First-principles data

formula; theory; remark; result
Fm-3m Au(111) on P63/mmc CuAlO2(11-20), fit 2; r2SCAN+rVV10; -; "shortest distance across 2.58 Å; interface dipole 0.764 eV"
tetragonal TaO2(100) on a rhombohedral MgCN2(01-12) substrate; r2SCAN+rVV10; this method failed a lab check: work of separation; work of separation 1.18 J/m²